Formula	Space group	Case	Method	Result
Mg4La2AuAg	Amm2	(110) surface, 6.0 Å film	GGA-PBEsol	calculated band gap 0.0 eV
B2 MnPd	Pm-3m	Si substituting for Pd, 1 in 16	AM05	density of states within about 0.4 eV of the Fermi level 0.646 states/eV per atom; net spin moment of the cell 0.000 μB; largest spin moment on one atom 3.839 μB